Calculated properties

| crystal | symmetry | system | functional | remark | result |
|---|---|---|---|---|---|
| antiperovskite Na3TeH | - | neutral point defect Cu_i, supercell size: 40 atoms | PBEsol | - | computed widest gap in the density of states around E_F 2.197 eV; computed energy gap between occupied and unoccupied states 0.000 eV |
| cubic Bi1 Pd1 Se1 | P213, cubic | neutral point defect H_i, supercell size: 24 atoms | optB88-vdW | - | N(E) within ~0.4 eV of E_F 0.395 states/eV per atom |
| tetragonal Se1 Te4 Zn5 | I-4m2, tetragonal | - | HSE06 | - | computed widest gap in the density of states around E_F 2.022 eV; computed energy gap between occupied and unoccupied states 2.022 eV |
| Pb3CdTe4 | Cmmm | - | r2SCAN | - | Hill-averaged shear modulus G_H 21.54 GPa; Hill-averaged Young's modulus 55.59 GPa; ν_VRH 0.291; longitudinal sound velocity v_l (polycrystalline) 3.061 km s⁻¹; transverse sound velocity v_t of the polycrystalline aggregate 1.663 km s⁻¹; Debye temperature from elastic wave velocities 171.9 K |
| cubic Au1 C1 Ti3 | Pm-3m, cubic | neutral point defect V_C, 40-atom supercell, elemental reference states | HSE06 | doubtful: it includes the strain energy of another functional's geometry | defect formation energy 3.19 eV |
| MgRuO4 | I41/a | - | r2SCAN | - | mass per unit volume 4.952 g cm⁻³; ⟨d_NN⟩ 1.858 Å; cell parameter a 4.881 Å; c 10.66 Å; mean interatomic distance between magnesium and its 8 nearest neighbouring atoms 2.225 Å |
| CsGeBiBr6 | P312 | (11-20) surface, 10.9 Å film | HSE06 | - | ionization potential 6.86 eV |
| orthorhombic Pb3 Sr1 Te4 | Cmmm, orthorhombic | - | PBEsol | - | computed widest gap in the density of states around E_F 0.922 eV; computed energy gap between occupied and unoccupied states 0.922 eV |